* In2S3 bilayer (α-In2Se3 type) with the upper layer fourfold side down on the lower layer fourfold side up, sliding from AcBbA BcCaB to AcBbA CaAbC, with +4% biaxial strain applied, stacking notation starts at the bottom, capitals mark anions: optB86b-vdW (remark: not checked against measurements; this method probably binds layers somewhat too strongly; a change to the β form may be easier than sliding) sliding barrier 28.73 meV per unit cell, sliding barrier per area 2.035 meV/Å²
* bilayer of GaSe-type GaInS2 (S-Ga-In-S from the bottom) sliding from AbbA BaaB to AbbA CbbC stacking, sites labeled bottom to top, uppercase for anions and lowercase for cations: r²SCAN+rVV10 (remark: not checked against measurements) sliding barrier (out of AbbA CbbC stacking) 12.91 meV per unit cell